{"formula": "Hg3Mo8Se16", "sg": "R-3m, no. 166", "xc": "r²SCAN+rVV10", "volume per atom [Å³ per atom]": 22}
{"formula": "K8Pr6Se3S12", "sg": "P2, no. 3", "xc": "r²SCAN+rVV10", "theoretical density [g/cm^3]": 3.60, "ΔE vs. competing phases [meV per atom]": 10}
{"formula": "YAg3Pd3O8", "sg": "R-3m, no. 166", "xc": "r²SCAN+rVV10", "volume per atom [Å³ per atom]": 15}
{"formula": "TaS3", "sg": "P21/m", "xc": "r²SCAN", "ΔR between polarizations at 633 nm [points]": 47}